Calculated properties

α-cristobalite SiO2(101) surface with 2.4 OSi(CH3)3 and 2.4 OH groups per nm², C atom (in a molecule with no bond to the surface; bonded to 3 H and C; one of 6 alike) of intact adsorbed Mo(NtBu)2(NMe2)2, coverage = 0.61/nm2; r²SCAN on r²SCAN+rVV10 geometries (remark: one of several forms of this termination); Q_Bader of C (ground state): 0.11 e; final-state Bader charge of C, including the core-hole charge: -1.07 e; ΔN_Bader of the adsorbate (core-hole state minus ground state, overestimates charge transfer): 0.04; difference between the highest and lowest initial-state C 1s shifts of like atoms: 0.25 eV
hydroxylated w-ZnO(0001) with a bridging OH coverage of 5.6 nm⁻², C atom (in C2H3O2; bonded to 2 O and C) of the adsorbed product of the step OH* + AcOH → OAc* + H2O, coverage = 0.92/nm2; r²SCAN on r²SCAN+rVV10 geometries (remark: the slab has an unscreened polarization field; the product may have lower forms); Q_Bader of C (ground state): 1.68 e